Computed values

We ran PET-MAD-S 1.6 (machine-learned potential) on KAlMo₂O₈ in P3̄m1 and found that its cell volume per atom is 15.7 Å^3/atom. We ran PET-MAD-S 1.6 (machine-learned potential) on RbCsSc₂Se₄ in P6̄m2 (remark: without LO-TO splitting) and found that its highest-frequency Γ mode without LO–TO splitting is 295 1/cm. We ran DFT (LDA) on Fe3Ge in Pm-3m (-1.6% biaxial strain in the (001) plane) and found that its net magnetization is 1.54 Bohr magnetons per atom. As measured, unstrained Fe3Ge (cubic L1_2 (ε1), Pm-3m) has a saturation moment per atom of 1.65 μB (0 K). When Cd₆Zn₂SSe₇ in P3m1 ((0001)-plane biaxial strain: +4.5%) is calculated with DFT-HSE06, the unit-cell edge length a is 4.429 Å, the lattice parameter c is 26.89 Å, the mass density is 5.054 g/cm^3, the average nearest-neighbor distance ⟨d_NN⟩ is 2.601 Å, the shortest Cd nearest-neighbour distance is 2.553 Å and the longest Cd–neighbour distance in the first coordination sphere is 2.686 Å. We ran HSEsol on CrCuTe₄ in P2/m (biaxially strained by +3% in the (100) plane, cell otherwise fixed) and found that its DOS within ~0.2 eV of E_F is 0.191 states/eV per atom, its degree of spin polarisation around E_F is 30.70 %, its maximum site-projected spin moment is 3.414 Bohr magnetons, its strain energy per atom is 14.35 meV per atom and its mean biaxial stress (tension positive) is 2.818 GPa. When Pd₂In₃ in P3̄m1 is calculated with WC, the DOS within ~0.2 eV of E_F is 0.305 states/eV per atom. When Nb₂W₅ in R3̄m ((0001)-plane biaxial strain: -0.5%) is calculated with PET-MAD-S 1.6 (machine-learned potential), the lowest q = 0 optical phonon frequency ν_opt (minus sign if imaginary) is 117.5 1/cm. When KB3S5 in P1 (-2.4% uniaxial strain along [010]) is calculated with DFT-PBEsol (remark: without LO-TO splitting), the highest-frequency Γ mode without LO–TO splitting is 969 1/cm.